Formula & Space group & Functional & Softest optical mode frequency at q = 0 (negative if unstable) [cm^-1] \\
\hline
Pd₃Hf & Pm3̄m & r2SCAN & 110.1 \\